Calculated properties

Calculations on the aqueous cleavage of the Si-C bond of SiF3-CH=CH2 (a cluster model of a low-k film, as made or after a plasma) by acid hydrolysis with H3O⁺ (3 further explicit waters, etchant at 1 mol/L, an alternative to the lowest path found, associative path) with ωB97M-V/SMD//B3LYP-D4 (remark: this method missed its lab check; probably too high, as the hydronium must stay beside the bond) yield a maximum Gibbs energy rise from the reactants or any minimum to a later transition state at 25 °C of 150.5 kJ/mol.
With ωB97M-V/SMD//B3LYP-D4, we obtain for the aqueous cleavage of the Si-Ge bond of Si(GeH3)2(OH)-GeH3 (a cluster model of SiGe) by F⁻ with NH4⁺ (3 further explicit waters, etchant at 1 mol/L, its parts already together, associative path) (remark: this method missed its lab check; ωB97M-V's barriers for Ge and SiGe are far above those from measured etch rates) a maximum Gibbs energy rise from the reactants or any minimum to a later transition state at 25 °C of 45.1 kJ/mol and a log10(k_Eyring/s⁻¹) per bond at 25 °C with 1 mol/L pre-associated etchant of 4.9.
With ωB97M-V/SMD//B3LYP-D4, we obtain for the H3PO4-mediated splitting of the Y–O bond in the Y(OH)2(H2O)-OSi(OH)3 cluster model of yttrium silicate in aqueous media (3 added explicit waters, c(etchant) = 1 mol/L, via initial addition of the new group to the metal) (remark: this method missed its lab check; the metal has fewer neighbors than in many solids, so may react far more easily than its film; the metal may hold too few waters; ωB97M-V's barriers on metals are below measured ones; forms with a further bridge, which can be much lower, were left out) a maximum Gibbs energy rise from the reactants or any minimum to a later transition state at 25 °C of 42.9 kJ/mol and a log10 k (Eyring, per bond, k in s⁻¹, 25 °C, 1 M etchant) of 5.3.
With LC-ωPBE-D3(BJ)/SMD//B3LYP-D4, we obtain for the aqueous oxidation of the Ge-Ge bond of GeH2(GeH3)-GeH3 (a cluster model of germanium) by HO2⁻ (1 further explicit water, etchant at 1 mol/L, one-step oxidation) (remark: this method missed its lab check; with so few waters the barrier may be far off; ωB97M-V's barriers for Ge and SiGe are far above those from measured etch rates) a maximum Gibbs energy rise from the reactants or any minimum to a later transition state at 25 °C of 140.8 kJ/mol and a log10 k (Eyring, per bond, k in s⁻¹, 25 °C, 1 M etchant) of -11.9.
With r²SCAN-D4/SMD//B3LYP-D4, we obtain for the aqueous cleavage of the Si-O bond of Si(OH)3-OC2H5 (a cluster model of deposited SiO2) by water (in pure water, 3 extra waters treated explicitly, associative pathway other than the most favorable one found) (remark: this method missed its lab check) a maximum Gibbs energy rise from the reactants or any minimum to a later transition state at 25 °C of 80.3 kJ/mol.
Calculations on oxidative attack by H2O2 on the Si–H bond of SiH2(OH)-H in water (pathway other than the lowest located, oxidation via two or more elementary steps, 3 additional waters treated explicitly, 1 molar etchant) with r²SCAN-D4/SMD//B3LYP-D4 (remark: this method missed its lab check) yield a maximum Gibbs energy rise from the reactants or any minimum to a later transition state at 25 °C of 70.5 kJ/mol.
Calculations on the Ge–O bond-breaking reaction in acid hydrolysis of SiGe oxide with H3O⁺(aq), modeled by the Ge(OH)3-OSiH3 cluster (+1 explicit H2O, [etchant] = 1 M, associative route) with r²SCAN-D4/SMD//B3LYP-D4 (remark: this method missed its lab check; with so few waters the barrier may be far off) yield a maximum Gibbs energy rise from the reactants or any minimum to a later transition state at 25 °C of 57.6 kJ/mol and a log10 k (Eyring, per bond, k in s⁻¹, 25 °C, 1 M etchant) of 2.7.
With LC-ωPBE-D3(BJ)/SMD//B3LYP-D4, we obtain for H2O2/F⁻-mediated oxidation of the Ge-Ge bond of GeH2(OH)-GeH3 (cluster model for Ge) in water (3 explicit H2O added, c(etchant) = 1 mol/L, etchant parts already associated, alternative path other than the lowest, multistep oxidation) (remark: this method missed its lab check; rough, as a constrained structure stands in for a saddle; ωB97M-V's barriers for Ge and SiGe are far above those from measured etch rates) a maximum Gibbs energy rise from the reactants or any minimum to a later transition state at 25 °C of 166.0 kJ/mol.
Calculations on the aqueous cleavage of the Si-N bond of SiCl(OH)2-NHSiH3 (a cluster model of nitride with leftover Cl) by HF with H3PO4 (3 additional explicit water molecules, 1 M preassociated etchant, associative pathway) with PBE0-D3(BJ)/SMD//B3LYP-D4 (remark: this method missed its lab check; ωB97M-V's Si-N barriers are far below those from measured etch rates) yield a maximum Gibbs energy rise from the reactants or any minimum to a later transition state at 25 °C of 50.5 kJ/mol and a log10(k_Eyring/s⁻¹) per bond at 25 °C with 1 mol/L pre-associated etchant of 3.9.
Calculations on the scission of the Si-N bond of Si(NH2)2(OH)-NHSiH3 (a Si3N4 model cluster) by HF2⁻ in aqueous solution (2 additional explicit H₂O, etchant at 1 mol L⁻¹, associative reaction path) with LC-ωPBE-D3(BJ)/SMD//B3LYP-D4 (remark: this method missed its lab check; probably overstates the barrier, as another protonated group would leave first; ωB97M-V's Si-N barriers are far below those from measured etch rates) yield a maximum Gibbs energy rise from the reactants or any minimum to a later transition state at 25 °C of 76.8 kJ/mol and a log10 k (Eyring, per bond, k in s⁻¹, 25 °C, 1 M etchant) of -0.7.
Calculations on the aqueous cleavage of the Ge-O bond of Ge(OH)-OGeOH (a cluster model of GeO) by acid hydrolysis with H3O⁺ (3 further explicit waters, etchant at 1 mol/L, a second alternative to the lowest path found, associative path) with PBE0-D3(BJ)/SMD//B3LYP-D4 (remark: this method missed its lab check) yield a maximum Gibbs energy rise from the reactants or any minimum to a later transition state at 25 °C of 37.0 kJ/mol.
Calculations on aqueous Si-N bond scission in Si(NHSiH3)2(NH2)-NHSiH3 (a cluster representing silicon nitride) by H3PO4 in the presence of H3O⁺ (with 3 extra waters treated explicitly, 1 mol L⁻¹ preassembled etchant, via an associative path other than the lowest path identified) with ωB97M-V/SMD//B3LYP-D4 (remark: this method missed its lab check; rough, as a constrained structure stands in for a saddle; ωB97M-V's Si-N barriers are far below those from measured etch rates) yield a maximum Gibbs energy rise from the reactants or any minimum to a later transition state at 25 °C of 50.0 kJ/mol.
With ωB97M-V/C-PCM//B3LYP-D4, we obtain for the aqueous cleavage of the Si-O bond of Si(OH)3-OAs(OH)2 (a cluster model of arsenic-doped oxide) by OH⁻ with N(CH3)4⁺ (with 3 extra waters treated explicitly, 1 mol L⁻¹ preassembled etchant, via an associative path other than the lowest path identified) (remark: this method missed its lab check) a maximum Gibbs energy rise from the reactants or any minimum to a later transition state at 25 °C of 64.5 kJ/mol.
With ωB97M-V/C-PCM//B3LYP-D4, we obtain for the aqueous cleavage of the Si-O bond of Si(SiH3)3-OH (a cluster model of silicon) by water (helped by H3PO4) (3 additional explicit water molecules, 1 M etchant, direct pathway without adduct formation) (remark: this method missed its lab check) a maximum Gibbs energy rise from the reactants or any minimum to a later transition state at 25 °C of 80.2 kJ/mol and a log10 k (Eyring, per bond, k in s⁻¹, 25 °C, 1 M etchant) of -1.3.
With ωB97M-V/SMD//B3LYP-D4, we obtain for aqueous H2O2/F⁻ oxidation of the edge Si(OH)F-Si bond on an H-terminated Si10 cage representing Si(100) (multi-step oxidation pathway, 3 extra explicit waters, 1 mol L⁻¹ pre-associated etchant) (remark: this method missed its lab check) a maximum Gibbs energy rise from the reactants or any minimum to a later transition state at 25 °C of 39.6 kJ/mol and a log10(k_Eyring/s⁻¹) per bond at 25 °C with 1 mol/L pre-associated etchant of 5.9.
Calculations on the aqueous cleavage of the Si-N bond of Si(NHSiH3)(NH2)2-NHSiH3 (a cluster model of silicon nitride) by H2F3⁻ (3 further explicit waters, etchant at 1 mol/L, associative path) with ωB97M-V/SMD//B3LYP-D4 (remark: this method missed its lab check; probably overstates the barrier, as another protonated group would leave first; ωB97M-V's Si-N barriers are far below those from measured etch rates) yield a maximum Gibbs energy rise from the reactants or any minimum to a later transition state at 25 °C of 42.0 kJ/mol and a log10 k (Eyring, per bond, k in s⁻¹, 25 °C, 1 M etchant) of 5.4.
Calculations on acetic acid-induced Zr–O scission in Zr(OH)3-OZr(OH)3 (a cluster mimicking ZrO2) in aqueous medium (3 additional explicit water molecules, 1 M etchant, alternative to the lowest pathway found, incoming group binds to the metal first) with ωB97M-V/SMD//B3LYP-D4 (remark: this method missed its lab check; the metal has fewer neighbors than in many solids, so may react far more easily than its film; the metal may hold too few waters; ωB97M-V's barriers on metals are below measured ones; forms with a further bridge, which can be much lower, were left out) yield a maximum Gibbs energy rise from the reactants or any minimum to a later transition state at 25 °C of 50.8 kJ/mol.
With ωB97M-V/C-PCM//B3LYP-D4, we obtain for the O-O-bond-conserving cleavage of the Si-N bond of Si(NH2)(OH)2-NH2 by anionic HO2⁻ in water (cluster model of silicon nitride) (3 additional H2O treated explicitly, etchant at 1 mol dm⁻³, associative route as a second alternative to the lowest found) (remark: this method missed its lab check; ωB97M-V's Si-N barriers are far below those from measured etch rates) a maximum Gibbs energy rise from the reactants or any minimum to a later transition state at 25 °C of 60.8 kJ/mol.
Calculations on the breaking of the Si-N bond by F⁻(aq) in silicon nitride modeled as the cluster Si(OH)3-NHSiH3 (2 added explicit waters, c(etchant) = 1 mol/L, associative path instead of the lowest path located) with DLPNO-CCSD(T)/CBS//B3LYP-D4 plus ωB97M-V/SMD solvation (remark: this method missed its lab check; ωB97M-V's Si-N barriers are far below those from measured etch rates) yield a maximum Gibbs energy rise from the reactants or any minimum to a later transition state at 25 °C of 56.3 kJ/mol.
With DLPNO-CCSD(T)/CBS//B3LYP-D4 plus ωB97M-V/SMD solvation, we obtain for the oxidation by aqueous H2O2 of the Si–Si bond in silicon modeled as a Si(SiH3)2(OH)–SiH3 cluster (1 further explicit water, etchant at 1 mol/L, an alternative to the lowest path found, one-step oxidation) (remark: this method missed its lab check) a maximum Gibbs energy rise from the reactants or any minimum to a later transition state at 25 °C of 142.9 kJ/mol.
With ωB97M-V/SMD//B3LYP-D4, we obtain for the aqueous cleavage of the Si-Si bond of SiH(OSiH3)2-SiH3 (a cluster model of silicon's native oxide) by HF with H3O⁺ (3 more explicit waters, c(etchant) = 1 mol/L, etchant preassembled, direct reaction with no adduct, alternative to the lowest route found) (remark: this method missed its lab check) a maximum Gibbs energy rise from the reactants or any minimum to a later transition state at 25 °C of 128.1 kJ/mol.
Calculations on neutral Zr–O bond hydrolysis in Zr(OH)3–OZr(OH)3 (ZrO2 cluster model) in water (no additional explicit waters, 1 M etchant, hydrolysis path) with ωB97M-V/SMD//B3LYP-D4 (remark: this method missed its lab check; the metal has fewer neighbors than in many solids, so may react far more easily than its film; the metal may hold too few waters; ωB97M-V's barriers on metals are below measured ones; forms with a further bridge, which can be much lower, were left out) yield a maximum Gibbs energy rise from the reactants or any minimum to a later transition state at 25 °C of 54.4 kJ/mol and a log10 k (Eyring, per bond, k in s⁻¹, 25 °C, pure water) of 3.3.
Calculations on the breaking of the Al-As bond in a cluster model of AlAs, Al(OH)2(H2O)-AsH2, on reaction with HF in the aqueous phase (3 added explicit waters, c(etchant) = 1 mol/L, via initial addition of the new group to the metal) with ωB97M-V/C-PCM//B3LYP-D4 (remark: this method missed its lab check; the metal has fewer neighbors than in many solids, so may react far more easily than its film; the metal may hold too few waters; ωB97M-V's barriers on metals are below measured ones) yield a maximum Gibbs energy rise from the reactants or any minimum to a later transition state at 25 °C of 57.3 kJ/mol and a log10 k (Eyring, per bond, k in s⁻¹, 25 °C, 1 M etchant) of 2.8.
Calculations on the breaking of the Ta-O bond in a cluster model of Ta2O5, TaO(OH)2-OTaO(OH)2, on reaction with H3PO4 in the aqueous phase (no explicit water beyond the model, etchant concentration 1 mol·L⁻¹, initial binding of the new group at the metal) with LC-ωPBE-D3(BJ)/SMD//B3LYP-D4 (remark: this method missed its lab check; the metal has fewer neighbors than in many solids, so may react far more easily than its film; the metal may hold too few waters; ωB97M-V's barriers on metals are below measured ones; forms with a further bridge, which can be much lower, were left out) yield a maximum Gibbs energy rise from the reactants or any minimum to a later transition state at 25 °C of 67.5 kJ/mol and a log10 k (Eyring, per bond, k in s⁻¹, 25 °C, 1 M etchant) of 1.0.